InGaZnO4 (space group P2/m), Ga on Zn's site next to Li on Zn's site, Ga and Zn ordered in rows, charge +1, spin 1/2, about C1 symmetry, nucleus: Zn with 4 O at 1.96 to 2.04 Å, 2.04 Å from the atom with the most spin / HSE06 hybrid DFT (remark: the isotropic part lacks core polarization) / ⁶⁷Zn principal hyperfine coupling constant (smallest in magnitude): -12.7 MHz / zinc-67 hyperfine interaction along the principal axis of intermediate coupling strength: -13.1 MHz / ⁶⁷Zn principal hyperfine coupling constant (largest in magnitude): -15.0 MHz
one adsorbed manganese atom at a step with a triangular microfacet (B type) on the (111) surface of iridium / r2SCAN+rVV10 (remark: this method missed its lab check on metal adatoms; the program warned about an electronic state) / adsorption energy at the base of the step, with respect to an isolated atom (negative means binding): -4.731 eV
gas-phase dissociative ionization e⁻ + PtMe2(PMe3) → PtMe2 + PMe3⁺ + 2 e⁻ / B2GP-PLYP-D3(BJ)//ωB97X-D3(BJ) (remark: not checked against measurements) / reaction threshold energy from thermochemistry at 0 K: 9.56 eV
Pd2In (space group Pnma) / RPBE + Boltzmann transport (remark: the same calculation in r2SCAN missed its lab check) / ρph along the a axis at 295 K: 28.7 μΩ cm / phonon-limited electrical resistivity along b at 295 K: 11.7 μΩ cm / c-axis phonon-limited resistivity at 295 K: 8.38 μΩ cm / direction-averaged phonon-limited resistivity at 295 K: 12.5 μΩ cm
otherwise adsorbate-free InP(110) surface, reaction AsH3(g) + Cl* → AsH2* + HCl(g) (exchange with a surface group; the molecule's H atom bonds to the surface group's Cl atom, and the rest of the molecule stays on the surface) at a surface In atom, P-H at a neighbouring site, 1.47 nm² periodic surface cell / transition-state theory on rev-vdW-DF2//r2SCAN+rVV10 (remark: not checked against measurements; the barrier may be largely the molecule's release from another site; the products lie above the transition state; the saddle may be that of another motion) / log rate (base 10, s⁻¹ per free site) with the gas at 1 Torr as the initial state, at 400 °C: -0.5 / log rate (base 10, s⁻¹ per free site) with the gas at 1 Torr as the initial state, at 550 °C: 0.2 / log rate (base 10, s⁻¹ per free site) with the gas at 1 Torr as the initial state, at 700 °C: 0.7 / log10 of the surface reaction rate constant in s⁻¹, starting from the adsorbed state, at 400 °C: 5.1 / log10 of the surface reaction rate constant in s⁻¹, starting from the adsorbed state, at 550 °C: 6.5 / log10 of the surface reaction rate constant in s⁻¹, starting from the adsorbed state, at 700 °C: 7.6
splitting of adsorbed SiI into iodine and silicon adatoms on the CoSi2(110) face with a mixed cobalt and silicon termination / optB88-vdW//rev-vdW-DF2 (remark: the same calculation in rev-vdW-DF2 missed its lab check) / activation barrier relative to the adsorbed reactant: 0.35 eV
Ge(111) with a single hydrogen atom chemisorbed on each first-layer germanium atom, etch step (*Ge)GeH3 + HF(g) + H2O(g) → *GeH + GeH3F(g) + H2O(g) (HF breaking the last Ge-Ge back bond, with H2O as the proton's relay), simulation box with 1.25 nm² in-plane area / r2SCAN+rVV10 / d(Ge–H) of the new bond in the product: 1.54 Å
zinc-blende Ge0.5Si0.5 (space group F-43m, cubic), Rh replacing Si (RhSi), ordered cell, neutral defect with 1 unpaired spin / r2SCAN meta-GGA (remark: rough, as its electronic state depends on the k-points) / minimum principal value of the onsite force-constant tensor Φii of the rhodium atom: 13.2 eV/Å² / on-site force constant of Rh along the intermediate principal axis: 13.2 eV/Å² / on-site spring constant k_max of rhodium in the direction of greatest stiffness: 15.3 eV/Å²
the reaction Si3H8* → SiH3SiHSiH3* + H* on Si-terminated tetragonal MoSi2(112) precovered with 1.8 C6H6 per nm², 1.65 nm² cell / rev-vdW-DF2 (remark: this method missed its lab check on clean surfaces' barriers; the clean surface's cell may differ in width; it binds differently on the clean surface) / transition-state destabilisation relative to the clean surface, both energies referenced to the gas (positive = less stable): 0.11 eV
α-cristobalite SiO2(101) surface with 4.9 single silanol groups per nm², band of the Si-O stretch of OH bonded to Si (mixed with the motion of the slab's own bonds; bend of OH bonded to Si; 5 modes per cell) at the reacting site before the step O-Ru(C5H5)* + HCOOH → O-Ru(O2CH)* + CpH (earlier: RuCp2 binds at O-H and loses Cp as CpH), computational cell 1.6 nm² in area / GGA-PBEsol (remark: not checked against measurements; rough, from few k-points) / per-cell infrared absorption intensity summed over x and y in the surface plane: 620 km/mol
the reaction AlH(CH3)2* → AlH(CH3)* + CH3* on Al/Ni-terminated NiAl(110) precovered with 3.2 CH2CHCH2 per nm², 0.94 nm² cell / rev-vdW-DF2 (remark: this method puts whole depositions too far uphill) / reaction energy relative to isolated adsorbed species, without coadsorbate interactions: 0.13 eV
B4 ZnO, Ir replacing Zn (IrZn), charge +1, spin 1, about Cs symmetry, nucleus: O with 4 Zn at 1.96 to 1.97 Å, 5.11 Å from the atom with the most spin, mean of 2 alike / r2SCAN on HSE06 geometries (remark: in a test radical the isotropic part was over 25% off the all-electron value) / ¹⁷O Fermi contact term: -4.09 MHz / ¹⁷O dipolar hyperfine coupling T (A∥ = a_iso + 2T): -0.57 MHz
2×1-reconstructed clean Si(001), reaction SiH2Br2(g) → SiH2Br* + Br* (dissociative adsorption; the two halves go to the two atoms of one dimer) at whichever two nearby dimer atoms give the lowest path (bare Si and bare Si), slab model with a 2.36 nm² lateral cell / transition-state theory on r2SCAN+rVV10 (remark: this method missed its lab check on barriers) / log10 of the surface reaction rate constant in s⁻¹, starting from the adsorbed state, at 400 °C: 11.4
aqueous cleavage of the Ge-O bond of Ge(GeH3)(OH)2-OGeH3 (a cluster model of germanium's native oxide) by HF with H3O⁺, extra explicit H2O: 3, etchant: 1 mol/L, preassociated, mechanism: associative, path: alternative to lowest found / r2SCAN-D4/SMD//B3LYP-D4 (remark: this method missed its lab check) / Δ‡G at 25 °C (greatest increase from the reactants or any preceding local minimum): 22.6 kJ/mol
hexagonal La2O3 (space group P-3m1, trigonal), Sr–Y complex (SrLa–YLa), charge 0, spin 1/2, about C1 symmetry, nucleus: La with 7 O at 2.32 to 2.85 Å, 2.85 Å from the atom with the most spin / DD-PBE0 on HSE06 geometries (remark: a lower, rearranged state exists) / atomic spin population (Voronoi partitioning): 0.005 electrons
HfO2:Li (Pca2₁, 6.25% cation-site substitution, 4.69% of O sites vacant for charge balance), fully relaxed, one Hf30Li2O61 special quasirandom structure (SQS), single-domain, x_1 along the long axis and x_3 along P, with P referenced to fluorite / GGA-PBEsol (remark: not checked against measurements) / elastic stiffness coefficient c11 (Voigt notation): 284 GPa / elastic stiffness coefficient c22 (Voigt notation): 364 GPa / elastic stiffness coefficient c33 (Voigt notation): 380 GPa / elastic stiffness coefficient c23 (Voigt notation): 125 GPa / elastic stiffness coefficient c13 (Voigt notation): 105 GPa / elastic stiffness coefficient c12 (Voigt notation): 134 GPa